First-principles data

With PET-OMAD-S (machine-learned potential), we obtain for Rb3AuBr2 [Immm] a polycrystalline shear modulus in the Voigt-Reuss-Hill approximation of 6.67 GPa, a modulus of elasticity (Hill average) of 16.99 GPa, a Poisson's ratio (Voigt–Reuss–Hill average) of 0.274, a polycrystalline longitudinal sound velocity of 2.258 km s⁻¹, a polycrystalline shear wave velocity of 1.260 km s⁻¹ and a Debye characteristic temperature from elastic data of 121.7 K.